DFT results

Q: What does r2SCAN+U give for CdF7MoTl (Cmcm, orthorhombic)?
A: The mean atomic volume is 15.6 A^3/atom.

Task: estimate the r2SCAN meta-GGA result for CdNaS3Sb (C2/c, monoclinic).
Answer: B/G 1.56, longitudinal sound velocity vL 3.23 km s⁻¹, transverse acoustic velocity 1.90 km s⁻¹, average speed of sound 2.11 km s⁻¹, Debye temperature θD 219 K and minimum lattice contribution to the thermal conductivity 0.48 W/m-K

Task: estimate the r2SCAN meta-GGA result for VCrAs4 (Cm).
Answer: average volume of vanadium atoms by Bader partitioning 9.8 Å³, average volume of chromium atoms by Bader partitioning 10.5 Å³ and average volume of arsenic atoms by Bader partitioning 19.2 Å³

Q: What does r2SCAN meta-GGA give for F8LaNa2Sr (I-4m2, tetragonal)?
A: The product of resistivity and electron mean free path along the least favourable axis is 223 ×10⁻¹⁶ Ω m² and the spin polarization of the current is -100 %.

Task: estimate the r2SCAN+rVV10 result for As2Cl3Hg3Tl (Pbcm, orthorhombic).
Answer: VBM-referenced center of mass of the occupied As 4s partial DOS -10.84 eV, n(As 4p) per atom summed over filled states 3.8, VBM-referenced center of mass of the occupied As 4p partial DOS -2.81 eV, n(Cl 3p) per atom summed over filled states 5.6 and VBM-referenced center of mass of the occupied Cl 3p partial DOS -2.13 eV

Q: What does r2SCAN+rVV10 give for Ag2Se2SnTe (Cmc21, orthorhombic)?
A: The Ag-site Vzz is 5.34 ×10²¹ V/m², the asymmetry parameter η of the Ag EFG tensor is 0.24, the Sn-site Vzz is -9.89 ×10²¹ V/m², the asymmetry parameter η of the Sn EFG tensor is 0.79, the Te-site Vzz is -44.1 ×10²¹ V/m² and the asymmetry parameter η of the Te EFG tensor is 0.50.

Q: What does r2SCAN meta-GGA give for AlAuV (P4/nmm, tetragonal)?
A: The net spin moment is 0.00 μB per atom.

Task: estimate the r2SCAN meta-GGA result for FeRu2Ta (Fm-3m, cubic).
Answer: average volume of tantalum atoms by Bader partitioning 12.8 Å³, average volume of iron atoms by Bader partitioning 10.8 Å³ and average volume of ruthenium atoms by Bader partitioning 17.3 Å³